Computed values

MgSnZn2O4 [P-42m]
functional: PBE+D3
remark: doubtful
orientationally averaged effective hole mass (harmonic average): 1.698 mₑ